First-principles data

According to r²SCAN, an H atom (of a hydroxyl; nearest O at 0.968 and 2.42 Å; its O has Zn at 1.98 Å (which has 4 O), In at 2.24 Å (6 O), In at 2.39 Å (6 O)) at interstitial H (charge -1; as a hydroxyl; nearest metals Zn at 2.4 Å, In at 2.6 Å, In at 2.7 Å, Ga at 2.9 Å and Zn at 2.9 Å) in amorphous 1:1:2 indium-gallium-zinc oxide (remark: such values missed their lab check, which had only other elements; a learned potential made the glass; it may ionize in a larger cell; metals trap two of the electrons, and in HSE06 such forms are almost never as stable as charge +1; includes a lasting rearrangement of the glass) has a quadrupole coupling C_Q of ²H of 0.296 MHz and a field-gradient asymmetry η of 0.02.

At the RPBE//rev-vdW-DF2 level, the SiHCl2–H bond-breaking step SiH2Cl2* → SiHCl2* + H* on Si-terminated t-WSi2(112) with 4.8 CH3 nm⁻² preadsorbed (1.24 nm² surface supercell) (remark: not checked against measurements; the surface itself rearranges; the layer rearranges into a higher form than its reference, and a lower one may exist) shows a reaction energy (each species adsorbed separately) of 0.82 eV.

At the r²SCAN molecular dynamics level, one impact of a neutral 25 eV H atom on monolayer WS2 (perpendicular impact aimed 0.49 Å off the topmost S and 1.42 Å off W 1.6 Å under the top, slab held at 0 K, depths counted downward from the highest host atom, negative above it) (remark: the pseudopotentials make the closest collision's repulsion too low; one trajectory, not a mean) shows a gain in potential energy (at 0.1 fs) of -0.03 eV, a gain in potential energy (at 1 fs) of -0.04 eV, a gain in potential energy (at 2 fs) of -0.04 eV, a gain in potential energy (at 2.9 fs) of 0.64 eV, a gain in potential energy (at 4.1 fs) of 12.33 eV and a gain in potential energy (at 5.2 fs) of 0.71 eV.

According to DD-r²SCAN, Te on Sb's site in zinc-blende GaSb (F-43m) (in its lowest form at each charge) (remark: not checked against measurements) has a relaxation volume (charge +1, Fermi level at the valence band top) of 6.3 Å³, a relaxation volume (charge +1, Fermi level at the conduction band bottom) of 29.6 Å³, a slope of the formation energy with tensile biaxial strain in the (001) plane (charge +1, Fermi level at the valence band top) of -25 meV/% and a slope of the formation energy with tensile strain under uniaxial stress along [110] (charge +1, Fermi level at the valence band top) of -12 meV/%.